First-principles data

## Be1 Mg1 Se2 (I-42d, no. 122)
HSE06 results
energy of formation: -1.13 eV per atom

## Al1 Ge1 Li3 O5 (Pna21, no. 33)
r2SCAN results
volume: 10.3 Å³ per atom

## Li2ZnMo2O8 (R3)
HSE06 results
theoretical band gap: 5.62 eV

## Li5 N3 Zn2 (R-3m, no. 166)
r2SCANh results
theoretical least direct gap: 1.87 eV
density: 3.49 g/cm³
energy above competing phases: 19 meV/atom

## La2 Mg1 O6 Sn1 (P21/c, no. 14)
r2SCAN results
volume: 13.0 Å³ per atom

## As2 Ga1 Ru3 (P212121, no. 19)
r2SCAN+rVV10 results
net moment: 0.17 μB per atom

## Al1 Pt2 Sb1 Ti2 (P-4m2, no. 115), (001)-oriented surface
r2SCAN results
remark: may be polar
surface energy: 1.72 J/m²

## NdCoSi (I41md)
r2SCAN+rVV10 results
remark: 4f moments left out
largest atomic moment: 1.16 μB
magnetisation: 0.00 T
size of the spin polarisation at Fermi level: 0.00 %
lead of parallel spins over the best other order: -28 meV per magnetic atom

## Au3 C4 Nb2 Ti3 (P63/mmc, no. 194)
PBEsol results
density: 10.52 g/cm³
energy above competing phases: 56 meV/atom
states at Fermi level: 0.39 per eV per atom

## Ag3 S4 Ta1 (P-43n, no. 218)
r2SCAN results
energy of formation: -0.49 eV per atom

## Sr2CrWO6 double perovskite (I4/m, no. 87), (101)-oriented surface
r2SCAN results
surface energy: 1.31 J/m²

## B1 Li1 O2 (I-42d, no. 122)
DD-r2SCANH results
excess of the least direct gap over the band gap by DD-r2SCANH: 0.05 eV

## Li2BaSrSb2 (P-3m1)
r2SCANh results
volume: 30.0 Å³ per atom

## V2TeO7 (P212121)
HSE06 results
theoretical least direct gap: 3.92 eV
theoretical band gap with spin-orbit coupling: 3.86 eV

## Cu1 N8 Na7 O8 Si8 (P1, no. 1)
r2SCAN+rVV10 results
density: 3.15 g/cm³
energy above competing phases: 52 meV/atom
cohesive energy: 5.35 eV/atom

## Fe1 Mg1 O2 (I41/amd, no. 141)
HSE06 results
volume: 9.7 Å³ per atom

## Ge1 Ir2 Ru1 Si1 Ti2 (Cc, no. 9), (221)-oriented surface
r2SCAN results
remark: may be polar
surface energy: 2.15 J/m²

## Ag1 Rh2 Se4 (Fd-3m, no. 227)
r2SCAN+rVV10 results
shear modulus: 13 GPa
Young's modulus: 38 GPa

## LaScGe (I4/mmm)
r2SCAN results
surface energy of the lowest termination of the easiest face: 0.63 J/m²
work function of the lowest termination of the easiest face: 2.27 eV

## Bi1 Cl1 O1 (R-3m, no. 166)
r2SCAN+rVV10 results
density: 6.80 g/cm³
energy above competing phases: 168 meV/atom
cohesive energy: 3.57 eV/atom
measured: Bi1 Cl1 O1 (bismoclite, P4/nmm): density = 7.7 g/cm³ (calculated from X-ray cell)

## K1 N1 O2 Zr2 (R-3m, no. 166), (0001)-oriented surface
r2SCAN results
surface energy: 0.38 J/m²

## F4 S3 Zn5 (C2221, no. 20)
r2SCAN results
electronic permittivity by r2SCAN: 4.10

## Mn8Co13As8 (I-4m2)
r2SCAN results
density: 8.34 g/cm³
energy above competing phases: 84 meV/atom
cohesive energy: 3.99 eV/atom
states at Fermi level: 0.29 per eV per atom

## Gd2Si2O7 (P21/c)
an estimate of Ce³⁺'s light (r2SCAN+U ΔSCF and a learned potential's force constants, scaled to measurement) results
estimated energy of Ce³⁺'s 5d-4f emission: 3.16 eV

## Cd1 Pb2 S3 (P3m1, no. 156)
the study of doping limits (r2SCAN+rVV10, against HSE06's band edges) results
p-type doping limit above the valence-band top: -0.25 eV
n-type doping limit below the conduction-band bottom: 0.17 eV

## Be4 Ga2 Ge2 Si3 Th5 (P-6m2, no. 187)
r2SCAN results
energy of formation: -0.63 eV per atom

## TaFeRuAl (F-43m), (210) surface, no spin
r2SCAN results
surface energy: 3.40 J/m²

## O6 Pa2 Sn1 (Cmcm, no. 63)
r2SCAN results
density: 8.09 g/cm³
energy above competing phases: 51 meV/atom
cohesive energy: 6.93 eV/atom

## Hf2 Ni2 Zr1 (C2/m, no. 12)
r2SCAN results
volume: 17.6 Å³ per atom

## In2BiP (I-42d), (101) surface
r2SCAN+rVV10 results
surface energy: 0.68 J/m²

## In2 Se4 Zn1 (I-4, no. 82), (101)-oriented surface
r2SCAN+rVV10 results
surface energy: 0.68 J/m²

## Sc5Zr11HgB30Bi (P3m1)
r2SCAN results
energy of formation: -0.97 eV per atom